formula & symmetry & functional & remark & result & measured \\
\hline
V3IrPt2 & C2/m & DFT-r2SCAN & - & density 14.68 g/cm³; mean distance to the nearest neighbour 2.671 Å; lattice constant a 8.505 Å; lattice constant b 3.825 Å; lattice constant c 5.384 Å; β of the conventional cell 108.2 ° & - \\
tetragonal SrCd$_4$ & I4/mmm & DFT-r2SCAN & - & density 6.689 g/cm³; mean distance to the nearest neighbour 2.983 Å; lattice constant a 4.586 Å; lattice constant c 12.68 Å; mean distance from the Cd site to its first shell of neighbours 2.888 Å & - \\
orthorhombic Mg$_3$Zr$_2$TiPd$_6$ & Immm & DFT-r2SCAN & - & density 7.781 g/cm³; mean distance to the nearest neighbour 2.743 Å; lattice constant a 4.557 Å; lattice constant b 6.452 Å; lattice constant c 13.67 Å; mean distance from Zr to its 8 nearest neighbours 2.830 Å & - \\
tetragonal CuAl$_3$N$_2$S$_2$ & P$\bar{4}$m2 & DFT-r2SCAN & - & density 3.529 g/cm³; mean distance to the nearest neighbour 2.053 Å; lattice constant a 3.374 Å; lattice constant c 9.780 Å; mean distance from the Al site to its 4 nearest neighbours 2.038 Å & - \\
trigonal Cd$_3$Zn$_5$S$_5$Se$_3$ & P3m1 & DFT-r2SCAN & - & density 4.814 g/cm³; mean distance to the nearest neighbour 2.426 Å; lattice constant a 4.004 Å; lattice constant c 26.38 Å; mean distance from the Cd site to its 4 nearest neighbours 2.515 Å & - \\
monoclinic InGa$_3$SbAs$_3$ & Pm & DFT-r2SCAN & - & density 5.437 g/cm³; mean distance to the nearest neighbour 2.496 Å; lattice constant a 6.857 Å; lattice constant b 4.152 Å; lattice constant c 7.193 Å; β of the conventional cell 90.04 ° & - \\
LaSc3O6 & R-3 & DFT-r2SCAN & - & density 4.396 g/cm³; mean distance to the nearest neighbour 2.100 Å; lattice constant a 5.691 Å; lattice constant c 14.94 Å; mean distance from the La site to its 6 nearest neighbours 2.417 Å & - \\
rhombohedral InBiS$_2$ & R3m & DFT-r2SCAN & - & density 5.804 g/cm³; mean distance to the nearest neighbour 2.838 Å; lattice constant a 4.031 Å; lattice constant c 23.66 Å; mean distance from the S site to its 6 nearest neighbours 3.073 Å & - \\
rhombohedral Pb$_3$SiO$_8$ & R$\bar{3}$ & DFT-r2SCAN & - & density 9.548 g/cm³; mean distance to the nearest neighbour 1.937 Å; lattice constant a 7.155 Å; lattice constant c 9.152 Å; mean distance from the Pb site to its 6 nearest neighbours 2.199 Å & - \\
orthorhombic MgGa$_2$SnN$_4$ & Pmm2 & DFT-r2SCAN & - & density 5.553 g/cm³; mean distance to the nearest neighbour 1.971 Å; lattice constant a 3.291 Å; lattice constant b 6.595 Å; lattice constant c 4.663 Å; mean distance from the Sn site to its 4 nearest neighbours 2.065 Å & - \\
cubic MoFeCoPb & F$\bar{4}$3m & DFT-r2SCAN & - & density 11.79 g/cm³; mean distance to the nearest neighbour 2.674 Å; lattice constant a 6.175 Å; mean distance from the Mo site to its 8 nearest neighbours 2.674 Å & - \\
monoclinic LaGaOSeS & P2$_1$/m & DFT-r2SCAN & - & density 5.715 g/cm³; mean distance to the nearest neighbour 2.186 Å; lattice constant a 5.922 Å; lattice constant b 5.633 Å; lattice constant c 11.69 Å; β of the conventional cell 90.32 ° & - \\
monoclinic Na$_2$SnCl$_5$F & Cm & DFT-r2SCAN & - & density 2.830 g/cm³; mean distance to the nearest neighbour 2.309 Å; lattice constant a 6.179 Å; lattice constant b 11.94 Å; lattice constant c 5.761 Å; β of the conventional cell 94.83 ° & - \\
tetragonal Mo$_3$Si$_2$ & P4/mbm & DFT-PBEsol & - & density 8.121 g/cm³; mean distance to the nearest neighbour 2.506 Å; lattice constant a 6.573 Å; lattice constant c 3.256 Å; mean distance from the Mo site to its first shell of neighbours 2.537 Å & Mo3Si2 (tetragonal, I4/mcm): density 8.08 g/cm³ (theoretical density) \\
tetragonal NbV$_2$Pd$_3$ & P4/mmm & DFT-r2SCAN & - & density 9.731 g/cm³; mean distance to the nearest neighbour 2.699 Å; lattice constant a 2.710 Å; lattice constant c 11.94 Å; mean distance from the Pd site to its 12 nearest neighbours 2.746 Å & - \\
orthorhombic ordered HfSi$_{0.5}$Ge$_{0.5}$ & Pmn2$_1$ & DFT-r2SCAN & - & density 10.85 g/cm³; mean distance to the nearest neighbour 2.623 Å; lattice constant a 3.834 Å; lattice constant b 6.925 Å; lattice constant c 5.277 Å; mean distance from Ge to its 9 nearest neighbours 2.726 Å & - \\
BiSb3S4TeSe & Cm & r²SCAN+D3(BJ) & - & density 5.568 g/cm³; mean distance to the nearest neighbour 2.694 Å; lattice constant a 19.41 Å; lattice constant b 4.005 Å; lattice constant c 7.030 Å; β of the conventional cell 97.29 ° & - \\
cubic ErMnIr$_4$ & F$\bar{4}$3m & DFT-PBEsol & not the ground state & density 16.62 g/cm³; mean distance to the nearest neighbour 2.742 Å; lattice constant a 7.344 Å; mean distance from the Ir site to its 6 nearest neighbours 2.596 Å & - \\
LaTiAu2Ga & I-4m2 & DFT-r2SCAN & - & density 10.13 g/cm³; mean distance to the nearest neighbour 2.786 Å; lattice constant a 4.187 Å; lattice constant c 12.17 Å; mean distance from the Au site to its 5 nearest neighbours 2.689 Å & - \\
tetragonal NaInSe$_2$ & I$\bar{4}$2d & DFT-PBEsol & - & density 4.099 g/cm³; mean distance to the nearest neighbour 2.659 Å; lattice constant a 6.766 Å; lattice constant c 10.47 Å; mean distance from the In site to its 4 nearest neighbours 2.585 Å & - \\
orthorhombic MnInNO & Pmc2$_1$ & DFT-r2SCAN & not the ground state & density 5.716 g/cm³; mean distance to the nearest neighbour 2.083 Å; lattice constant a 3.466 Å; lattice constant b 5.981 Å; lattice constant c 5.599 Å; mean distance from the Mn site to its 4 nearest neighbours 2.084 Å & - \\
cubic ordered Cd$_{0.75}$Hg$_{0.25}$S & P$\bar{4}$3m & DFT-r2SCAN & - & density 5.412 g/cm³; mean distance to the nearest neighbour 2.548 Å; lattice constant a 5.890 Å; mean distance from the S site to its 4 nearest neighbours 2.551 Å & - \\
monoclinic Sb$_4$Se$_4$Br$_3$Cl & Cm & r²SCAN+D3(BJ) & - & density 5.053 g/cm³; mean distance to the nearest neighbour 2.835 Å; lattice constant a 26.39 Å; lattice constant b 4.009 Å; lattice constant c 6.939 Å; β of the conventional cell 105.2 ° & - \\
orthorhombic CoGaS & Pmn2$_1$ & DFT-r2SCAN & - & density 6.251 g/cm³; mean distance to the nearest neighbour 2.234 Å; lattice constant a 2.812 Å; lattice constant b 5.234 Å; lattice constant c 5.802 Å; mean distance from the Co site to its 8 nearest neighbours 2.447 Å & - \\